Calculated properties

Within DFT (PBEsol), Ti3Rh2SnO [Fd-3m] is found to have a volumetric mass density of 8.13 g/cm3, an E_compound − E_competing phases of 16 meV atom⁻¹ and a DOS at the Fermi level of 0.51 per eV per atom.
Measurements on BaMnO3 (β, hexagonal, P63/mmc) find a density of 6.11 g/cm³ (X-ray density). Within r2SCAN+U, low-temperature 2H-BaMnO3 is found to have a volumetric mass density of 5.79 g/cm3 and an E_compound − E_competing phases of -27 meV atom⁻¹.
SrZnSiS4 [P31] was studied in r2SCAN+rVV10, where its volumetric mass density equals 3.23 g/cm3, its E_compound − E_competing phases equals 22 meV atom⁻¹ and its atomization energy per atom equals 4.31 eV/atom.
Within r2SCAN+rVV10, As2Se2S [P21/c] is found to have a volumetric mass density of 4.42 g/cm3 and an atomization energy per atom of 3.06 eV/atom.
cubic HfV2O7 [Pa-3] was studied in r2SCAN+U, where its volumetric mass density equals 3.73 g/cm3 and its E_compound − E_competing phases equals -39 meV atom⁻¹.
Within r2SCAN+U, NdCr19O48 [R3] is found to have a volumetric mass density of 2.98 g/cm3 and an E_compound − E_competing phases of 26 meV atom⁻¹.
Within r2SCAN meta-GGA, Ca2OCl2 [C2/c] is found to have a volumetric mass density of 2.55 g/cm3 and an atomization energy per atom of 4.84 eV/atom.
Measurements on Ta0.5Hf0.5C (alloy, rock salt, Fm-3m) find a density of 13.6 g/cm³ (X-ray diffraction). HfTaC2 [I41/amd] was studied in r2SCAN meta-GGA, where its volumetric mass density equals 13.59 g/cm3, its E_compound − E_competing phases equals 15 meV atom⁻¹, its atomization energy per atom equals 8.30 eV/atom and its DOS at the Fermi level equals 0.26 per eV per atom.
Within r2SCAN meta-GGA, Ni13O14 [R-3] is found to have a volumetric mass density of 6.63 g/cm3, an E_compound − E_competing phases of 35 meV atom⁻¹, an atomization energy per atom of 4.84 eV/atom and a DOS at the Fermi level of 0.29 per eV per atom.
When Sr2Bi2O5 (phase not stated) is measured, the density is 6.628 g/cm³ (from XRD lattice parameters). Within r2SCAN meta-GGA, Sr2Bi2O5 [P21/m] is found to have a volumetric mass density of 6.55 g/cm3, an E_compound − E_competing phases of -26 meV atom⁻¹ and an atomization energy per atom of 4.61 eV/atom.
LiCa2Al [Fm-3m] was studied in r2SCAN meta-GGA, where its volumetric mass density equals 1.72 g/cm3, its E_compound − E_competing phases equals -4 meV atom⁻¹ and its DOS at the Fermi level equals 0.62 per eV per atom.
Within r2SCAN meta-GGA, Ag2AuIrS4 [Pbam] is found to have a volumetric mass density of 7.72 g/cm3, an E_compound − E_competing phases of 8 meV atom⁻¹ and an atomization energy per atom of 3.78 eV/atom.
Within r2SCAN+rVV10, Tl3PbZrTe4I [C2/c] is found to have a volumetric mass density of 7.37 g/cm3, an E_compound − E_competing phases of 56 meV atom⁻¹ and an atomization energy per atom of 3.38 eV/atom.
Within r2SCAN+rVV10, In4PH4I5 [P2] is found to have a volumetric mass density of 4.76 g/cm3 and an atomization energy per atom of 2.51 eV/atom.
Within r2SCAN meta-GGA, Ba3LaRuO6 [R-3c] is found to have a volumetric mass density of 6.70 g/cm3, an E_compound − E_competing phases of 16 meV atom⁻¹ and an atomization energy per atom of 5.71 eV/atom.
TiOsIrAl [F-43m] was studied in r2SCAN meta-GGA, where its volumetric mass density equals 13.53 g/cm3, its E_compound − E_competing phases equals -50 meV atom⁻¹ and its atomization energy per atom equals 6.85 eV/atom.
Within r2SCAN+U, Nb2V2O5 [C2/m] is found to have a volumetric mass density of 6.07 g/cm3.
Within r2SCAN meta-GGA, Mg2ZnN2 [R-3m] is found to have a volumetric mass density of 3.44 g/cm3, an E_compound − E_competing phases of 17 meV atom⁻¹ and an atomization energy per atom of 3.55 eV/atom.
Within r2SCAN meta-GGA, TiGe2O6 [P42/mnm] is found to have a volumetric mass density of 5.50 g/cm3, an E_compound − E_competing phases of 34 meV atom⁻¹ and an atomization energy per atom of 5.56 eV/atom.
Within r2SCAN+rVV10, CsK2P [P-3m1] is found to have a volumetric mass density of 2.69 g/cm3, an E_compound − E_competing phases of 1 meV atom⁻¹ and an atomization energy per atom of 1.90 eV/atom.
Mg5Ag2P4 [I-42m] was studied in r2SCAN meta-GGA, where its volumetric mass density equals 3.43 g/cm3, its E_compound − E_competing phases equals 63 meV atom⁻¹ and its atomization energy per atom equals 3.10 eV/atom.
SnGeTeSe [R3m] was studied in r2SCAN+rVV10, where its volumetric mass density equals 6.00 g/cm3 and its atomization energy per atom equals 3.39 eV/atom.
Li4ON2 [Immm] was studied in r2SCAN meta-GGA, where its volumetric mass density equals 1.88 g/cm3, its atomization energy per atom equals 3.58 eV/atom and its DOS at the Fermi level equals 0.071 per eV per atom.
When LiLuF4 (scheelite, I41/a) is measured, the density is 6.186 g/cm³ (300 K). LiLuF4 [P4/nbm] was studied in r2SCAN meta-GGA, where its volumetric mass density equals 6.33 g/cm3, its E_compound − E_competing phases equals 20 meV atom⁻¹ and its atomization energy per atom equals 5.56 eV/atom.
Lu2NiB3C3Bi [R3] was studied in r2SCAN meta-GGA, where its volumetric mass density equals 7.83 g/cm3, its E_compound − E_competing phases equals 154 meV atom⁻¹ and its atomization energy per atom equals 6.06 eV/atom.
Within r2SCAN meta-GGA, HfTaCAs [P63mc] is found to have a volumetric mass density of 12.46 g/cm3, an E_compound − E_competing phases of -2 meV atom⁻¹, an atomization energy per atom of 7.13 eV/atom and a DOS at the Fermi level of 0.155 per eV per atom.
When Rb2PbO3 (Pnma) is measured, the density is 5.69 g/cm³ (directly measured, not X-ray density). Rb2PbO3 [Cmc21] was studied in r2SCAN meta-GGA, where its volumetric mass density equals 5.76 g/cm3, its E_compound − E_competing phases equals -43 meV atom⁻¹ and its atomization energy per atom equals 3.47 eV/atom.
Within r2SCAN meta-GGA, MgCuGa2 [P42/mnm] is found to have a volumetric mass density of 5.47 g/cm3, an E_compound − E_competing phases of 161 meV atom⁻¹, an atomization energy per atom of 2.85 eV/atom and a DOS at the Fermi level of 0.37 per eV per atom.
Ta11CoSi4 [P-1] was studied in r2SCAN meta-GGA, where its volumetric mass density equals 13.72 g/cm3, its E_compound − E_competing phases equals 112 meV atom⁻¹, its atomization energy per atom equals 7.33 eV/atom and its DOS at the Fermi level equals 0.52 per eV per atom.
Within r2SCAN meta-GGA, Ru3OsGa4Al4 [C2] is found to have a volumetric mass density of 8.81 g/cm3, an E_compound − E_competing phases of 2 meV atom⁻¹ and an atomization energy per atom of 4.97 eV/atom.
BiTaSe2 [P-6m2] was studied in r2SCAN+rVV10, where its volumetric mass density equals 9.51 g/cm3, its E_compound − E_competing phases equals 34 meV atom⁻¹, its atomization energy per atom equals 4.74 eV/atom and its DOS at the Fermi level equals 0.28 per eV per atom.
Sc6C2O2N [C2/m] was studied in r2SCAN meta-GGA, where its volumetric mass density equals 3.94 g/cm3, its E_compound − E_competing phases equals 10 meV atom⁻¹, its atomization energy per atom equals 6.49 eV/atom and its DOS at the Fermi level equals 0.18 per eV per atom.